Compound  Space group  System  Theory  Result
wurtzite CdSe  P6_3mc  -0.5% [0001] uniaxial strain  Stillinger-Weber (force field)  ΔE vs. the undeformed cell 0.192 meV per atom; uniaxial stress (tension positive) -0.442 GPa
VWSi4 (vanadium tungsten silicide)  C2/m  -  AM05  mean density of states in a window of roughly ±0.2 eV centred on EF 0.326 states/eV per atom